Task: estimate the a learned potential, on a structure that it relaxed and DFT didn't result for Al1 Fe1 Rh2 (I4/mmm, #139) (partner: MgO(001), face: (0 0 1)).
Answer: MLIP work of adhesion to MgO(001) (MLIP-relaxed structure, no DFT relaxation) 2.06 J m⁻² and wetting ratio Wad/2γ with MgO(001) (ML potential at its own optimized geometry, not DFT-optimized) 0.35